Computed values

Formula	Space group	System	Functional	Remark	Result
melt-quenched amorphous InGaZnO4 (quench rate 3 K/ps)	-	O atom (bonded to 4 In; 3.82 Å from the defect) at an O vacancy holding two H (charge +2; as one H on metal and a hydroxyl; the missing O was bonded to 2 In and 2 Zn; nearest metals In at 2.1 Å, In at 2.1 Å, Zn at 2.2 Å, Zn at 2.5 Å and Ga at 3.4 Å)	LAK on r2SCAN geometries	such values missed their lab check; a learned potential made the glass; the sign means little, as η is near 1	¹⁷O quadrupolar coupling constant C_Q -1.21 MHz
reaction Co(iPr-amd)2* → Co(CH3CH(CH3)NC(CH2)NCH(CH3)CH3)(iPr-amd)* + H* on Si-terminated CoSi2(111) precovered with 4.0 CH3 per nm²	-	1.49 nm² cell, iPr-amd: N,N'-diisopropylacetamidinate	harmonic transition-state theory on optB88-vdW//rev-vdW-DF2	the same calculation in rev-vdW-DF2 missed its lab check on clean surfaces' barriers; may be too fast, as any rise to the separated fragments isn't counted	log10(kf/s⁻¹) at 200 °C 0.0; log10(kf/s⁻¹) at 300 °C 2.1; log10(kf/s⁻¹) at 400 °C 3.6; log10 of the probability of reaction per impinging gas molecule at 300 °C, provided the layer does not block it -2.7
ZnO in the flat-layer P6_3/mmc-type hexagonal structure (planarity imposed), cation sites 12.5% occupied by In and 6.25% vacant for charge neutrality	-	relaxed lattice parameters and positions (zero stress), one Zn39In6O48 SQS, no configurational averaging	LDA	not checked against measurements	energy above the wurtzite phase 65.2 meV per formula unit
amorphous multicomponent oxide with In, Ga and Zn cations in a mole ratio of 2:3:1	-	O atom (neighbours In at 2.07 Å (which has 5 O), In at 2.13 Å (6 O), In at 2.15 Å (6 O), In at 2.54 Å (4 O); 3.6 Å from the defect) at an O vacancy holding one H (charge -1; as H on metal; the missing O was bonded to 1 In and 2 Ga; nearest metals Ga at 1.7 Å, In at 1.8 Å, Ga at 2.1 Å, Ga at 3.0 Å and Ga at 3.5 Å)	r2SCAN	not checked against measurements; a learned potential made the glass; the structure isn't a minimum in HSE06; metals trap two of the electrons, and in HSE06 such forms are almost never as stable as charge +1; includes a lasting rearrangement of the glass; without the cell's charged background, about 0.2 eV higher per unit of positive charge; with the core hole its sign may differ	O 1s XPS binding energy shift (initial-state approximation) referenced to the mean of all O sites in the defect-free film -0.34 eV; ΔEB(O 1s, initial state) with respect to the same site in the defect-free cell -0.40 eV
the gas-phase dissociation LaCl3(PMe3) → LaCl3 + PMe3	-	-	ωB97M-V//ωB97X-D3(BJ)	not checked against measurements	bond dissociation energy D_0 1.22 eV
gaseous IrCp(N2)	-	name: (cyclopentadienyl)(dinitrogen)iridium	G0W0@ωB97X-D3(BJ)//ωB97X-D3(BJ)	not checked against measurements	IE of occupied level 1, numbered from the top with degenerate levels merged 6.8 eV; IE of occupied level 2, numbered from the top with degenerate levels merged 6.9 eV; IE of occupied level 3, numbered from the top with degenerate levels merged 7.8 eV; IE of occupied level 4, numbered from the top with degenerate levels merged 8.4 eV; IE of occupied level 5, numbered from the top with degenerate levels merged 8.9 eV; IE of occupied level 6, numbered from the top with degenerate levels merged 10.0 eV
β-Si3N4	P63/m	vacancy of N next to interstitial H, on the N site with 3 Si neighbours at a mean 1.73 Å, net spin 0 μB at charge 0 and 1 μB at charge -1, in a metastable form at charge -1	HSE06	one charge is never the lowest (negative U); from an extrapolated curve; such barriers missed their lab check, and real ones can be far lower	classical activation energy for electron capture at charge 0, from the CC diagram 0.01 eV
Ir(111) with a (2×2) O adlayer at quarter-monolayer coverage in fcc hollows	-	band of the bend of CH bonded to two C and Ru (mixed with the bend of OH bonded to two Ir; the 7th highest in wavenumber of 7 such; one mode per cell) at the reacting site after the step RuCp2 → C10H9Ru* + H* (RuCp2 dissociates at a C-H bond of a ring), 1.0 nm² per periodic cell	r2SCAN+rVV10	the product may have lower forms	participation of the named motion in the band 64 %
GaAs	F-43m	nickel on the gallium sublattice at the Ga-core 30° Shockley partial dislocation, Burgers vector 1/6⟨112⟩, line along ⟨110⟩, glide plane (111), core structure: glide set, with its core atoms paired along the line, one defect per 16.0 Å of line	r2SCAN	-	nearest-neighbor distance of Ni in bulk, q = -1 2.35 angstrom; net charge on the nickel atom from Löwdin population analysis, for the bulk defect with total charge -1 0.81 e; Hirshfeld magnetic moment of Ni in the bulk in charge state -1 1.25 μ_B
thermal ALD MoSi2 from MoI4 + SiCl4 + H2 (in that order) on Mo/Si-terminated tetragonal MoSi2(110)	-	doses: 10 Pa for 2 s then 100 Pa for 10 s then 100 Pa for 10 s, with 5 s purges	a mean-field microkinetic model on r2SCAN+rVV10//rev-vdW-DF2 (worse than guessing on published processes)	this model missed its lab check; growth from the precursor alone may be false; self-limited growth, off the film's composition; not yet steady	net Mo gain per ALD cycle at a substrate temperature of 300 °C 0.33 atoms/nm²; net Si gain per ALD cycle at a substrate temperature of 300 °C 0.18 atoms/nm²
Ni(iPr-amd)2/purge/Al(CH3)3/purge thermal ALD process for Ni2Al3 on Ni2Al3(10-11) (Al termination)	-	doses: 10 Pa for 2 s then 100 Pa for 10 s, with 5 s purges, iPr-amd: N,N'-diisopropylacetamidinate	a mean-field microkinetic model on rev-vdW-DF2 (worse than guessing on published processes)	this model missed its lab check; the precursor already loosens a ligand as it lands; the model has no sink for the precursor's carbon, so any that stays limits growth; saturation is unsure, as dense layers rebuild the surface; no growth of Ni2Al3, with solid C favoured; that may be false, as this functional puts deposition too far uphill; not yet steady	net Al gain per ALD cycle at a substrate temperature of 300 °C 0.019 atoms/nm²; net Ni gain per ALD cycle at a substrate temperature of 300 °C 0.00 atoms/nm²
wurtzite ZnO co-doped with Na (8.33% of cation sites) and Sc (8.33% of cation sites)	-	stress-free, one Zn40Na4Sc4O48 SQS, most favourable unconstrained ferroelectric reversal path identified in a cell of 48 f.u.	r2SCAN+rVV10	-	saddle-point volume per cation site 23.05 Å³; axial ratio c/a of the saddle-point configuration 1.286; calculated electronic band gap (at the transition state) 1.50 eV
wurtzite GaN doped with 4.17% Cr on the cation sites	-	stress-free, one Ga46Cr2N48 SQS, most favourable unconstrained ferroelectric reversal path identified in a cell of 48 f.u.	r2SCAN+rVV10	not checked against measurements	ferroelectric switching barrier 112.3 meV per formula unit
bare diamond(100), with symmetric dimers (2×1)	-	C atom (bonded to H and 2 C, and to C of the surface) of intact adsorbed acetylacetone (enol), coverage 0.99 per nm²	HSE06 ΔSCF on r2SCAN+rVV10 geometries	not checked against measurements; at best metastable, as a reacted form is lower	C 1s binding energy shift relative to C bonded to H and 2 C in gas-phase acetylacetone 0.19 eV
interstitial hydrogen in an a-Ta2O5 stack contacted on both sides by TiN(001) electrodes, with an O excess of 5.2 nm⁻²	-	at a depth of 3.3 Å into the electrode from interface 1, 8.6×10¹³ cm⁻²	LAK	one site in one model; only its sign was checked against measurements	electron Schottky barrier shift (positive if the effective work function rises) 0.01 eV
Cu(111) without adsorbates	-	one impact of a neutral 50 eV Ar atom, projectile launched 30° from the normal, aimed to miss one top-layer copper atom by 0.53 Å and another by 1.92 Å, 0 K substrate, taken when the projectile feels the strongest force	PBEsol on r2SCAN geometries	not checked against measurements; one trajectory, not a mean	system potential energy measured from that of the unperturbed target and the free projectile 27.48 eV
excess K atom in non-crystalline Sc2O3	-	εF = Eg/2, referenced to the VBM	HSE06 on r2SCAN geometries	not checked against measurements; a learned potential made the glass	charge state with the lowest formation energy 1 e
wurtzite GaN	-	complex formed by B at the Ga position and the N vacancy, spin-polarized, total moment 0 μB at charge state +3 and 1 μB at charge state +2	DD-r2SCAN	one charge is never the lowest (negative U); such barriers missed their lab check, and real ones can be far lower	electron capture barrier from Marcus theory (initial charge state +3) 0.60 eV; classical h⁺ capture barrier (CCD curve crossing, q_initial = +2) 0.00 eV; non-radiative hole-capture barrier by Marcus theory, starting from charge state +2 0.00 eV
elementary step CNH* → CN* + H* on D0₂₃-type ZrAl3(110) with Al termination	-	-	r2SCAN+rVV10//rev-vdW-DF2	the same calculation in rev-vdW-DF2 missed its lab check	activation barrier relative to the adsorbed reactant 1.06 eV
amorphous multicomponent oxide with In, Ga and Zn cations in a mole ratio of 1:1:2	-	O atom (bonded to 1 Ga and 2 Zn; to 1 Ga and 3 Zn without the defect; 1.65 Å from the defect) at interstitial H (charge +1; as a hydroxyl; nearest metals Zn at 2.4 Å, Zn at 2.6 Å, Zn at 2.8 Å, Ga at 2.9 Å and In at 3.0 Å)	r2SCAN	not checked against measurements; a learned potential made the glass; includes a lasting rearrangement of the glass; without the cell's charged background, about 0.2 eV higher per unit of positive charge; with the core hole its sign may differ	O 1s XPS binding energy shift (initial-state approximation) referenced to the mean of all O sites in the defect-free film 0.04 eV; ΔEB(O 1s, initial state) with respect to the same site in the defect-free cell -0.41 eV
Zn/W co-substituted Pca2₁ Hf0.5Zr0.5O2 (Zn on 3.12% of cation sites, W on 3.12% of cation sites)	-	fully relaxed at zero stress, one Hf15Zr15ZnWO64 special quasirandom structure, uniform switching path that exchanges the polar and spacer layers	r2SCAN+rVV10	this method missed its lab check; another path to the same state is lower; real films switch at far lower fields	intrinsic coercive field from the maximum slope of the switching path, forward 12.3 MV/cm; intrinsic coercive field from max. dE/dP along the path, backward switching 13.2 MV/cm
m-HfO2	-	complex formed by C at the O position and Ca at the Hf position, charge 0, spin 1, on the O site with 3 Hf at a mean 2.08 Å, about C1 symmetry, nucleus: O with 1 C at 1.33 Å, 2 Hf at 2.11 to 2.80 Å and 1 Ca at 2.25 Å, 1.33 Å from the atom with the most spin	r2SCAN on HSE06 geometries	in a test radical the isotropic part was over 25% off the all-electron value	isotropic hyperfine parameter a for ¹⁷O -23.2 MHz; electron–nuclear dipolar coupling constant T for ¹⁷O (A∥ = A_iso + 2T) 11.1 MHz
diamond cubic Si	Fd-3m	As on Si's site next to interstitial Si, net spin 1 μB at charge +2 and 0 μB at charge +1, in a metastable form at charge +1	HISS	one charge is never the lowest (negative U); it has rearranged away from the named sites; the pair isn't bound at some charges	generalized coordinate change ΔQ, charge states +2/+1 2.70 amu^½ Å; maximum displacement of any atom between the q = +2 and q = +1 geometries 0.48 angstrom
reaction Rh(acac)(CO)2* → Rh(acac)(CO)* + CO* on Rh(211) precovered with 1.7 acac per nm²	-	1.78 nm² cell, acac: acetylacetonate	rev-vdW-DF2	this method missed its lab check on clean surfaces' barriers	activation barrier relative to the adsorbed reactant 0.58 eV
antiparallel bilayer of H-WTe2 sliding from AbA BaB to AbA CbC stacking	-	atomic planes listed from the bottom, A/B/C for anions and a/b/c for cations	optB86b-vdW	not checked against measurements	lattice constant set equal to that of the freestanding monolayer 3.527 angstrom
C_Si at the coincidence-site interface between C54 TiSi2(001) and TiN(111) terminated by N	-	substitution for Si, distance to interface plane 3.9 Å, 1 solute/1.38 nm², 7:19 surface cells, twisted by 4.2°, TiN strained by -3.1% and -3.6% in plane, shortest axis a and longest c	r2SCAN	not checked against measurements; an idealized interface, with no sites tried inside the TiN; the solute relaxes over 1 Å off that site	segregation energy from its most stable form, off the lattice sites beside an empty Si site, in bulk TiSi2 (negative if bound) -2.37 eV
a-SiO2 of ordinary density, built by bond switching, containing one interstitial Ni atom	-	in the -1 charge state, mean over the most stable site of each cell	r2SCAN	this method missed its lab check; the glass is a bond-switching model	nearest-neighbor distance of Ni 1.92 angstrom
amorphous In-Zn oxide (In:Zn = 1:3)	-	O atom (bonded to 1 In and 3 Zn; 2.99 Å from the defect) at an O vacancy holding one H (charge -1; as H on metal; the missing O was bonded to 2 In and 2 Zn; nearest metals Zn at 2.1 Å, In at 2.2 Å, In at 2.3 Å, Zn at 2.8 Å and Zn at 3.0 Å)	r2SCAN	such values missed their lab check; a learned potential made the glass; it may ionize in a larger cell; metals trap two of the electrons, and in HSE06 such forms are almost never as stable as charge +1	¹⁷O quadrupolar coupling constant C_Q -2.21 MHz; quadrupole asymmetry parameter η 0.20
atomic silicon incorporated interstitially just below the Al-terminated (110) facet of Al3Ti	-	Si coverage of 1.4 atoms/nm², most favorable site at most 2.15 Å beneath the surface	BEEF-vdW on rescaled rev-vdW-DF2 geometries	the same calculation in rev-vdW-DF2 missed its lab check on pure metals; metastable, as a structure with a displaced host atom lies over 1 eV lower; reference state: metastable, as a structure with a displaced host atom lies lower	relative energy (on-surface silicon taken as zero) 1.46 eV
pristine (101) facet of anatase TiO2	-	surface O atom (bonded to 2 Ti, and to Hf of the adsorbate; level with the adsorbate-free surface's top heavy atom; one of 3 alike) beside the adsorbed product of the step Hf(NMe2)3* → Hf(NMe2)2* + NMe2* (earlier: Hf(NMe2)4 dissociates at its bond to NMe2), adsorption density 0.86 nm⁻²	r2SCAN ΔSCF on r2SCAN+rVV10 geometries	its lab check passed, but had no case like this; the product may have lower forms	O 1s core-level binding energy (CLBE, from the surface's pre-adsorption vacuum level, aligned to one measured peak) 535.58 eV; O 1s binding energy shift relative to the substrate peak 0.00 eV; O 1s core-level shift excluding final-state screening, relative to the same line of the substrate -0.18 eV; ΔBE_final(O 1s) vs. substrate peak 0.18 eV
planar-constrained hexagonal h-GaN with 4.17% of the cations replaced by Be and 4.17% by Si	-	relaxed lattice parameters and positions (zero stress), one Ga44Be2Si2N48 SQS, no configurational averaging	r2SCAN+rVV10	not checked against measurements	energy above the wurtzite phase 484.4 meV per formula unit
a free-standing (010) film of 10 cation layers cut from β (C2/m) Ga2O3	-	indexed on a 12.2 × 3.0 × 5.8 Å cell, in-plane lattice relaxed, with areas as cut, bare	r2SCAN+rVV10	not checked against measurements	mean bond distance from surface O to its 2 nearest-neighbor cations 1.83 angstrom; average Bader charge of 2-fold coordinated surface O -1.19 e; mean bond distance from surface O to its 3 nearest-neighbor cations 1.92 angstrom; average Bader charge of 3-fold coordinated surface O -1.27 e